Computed values

Calculations on CoNi2Pd (space group P4/mmm, no. 123) with TASK yield a net spin moment of 0.92 Bohr magnetons per atom.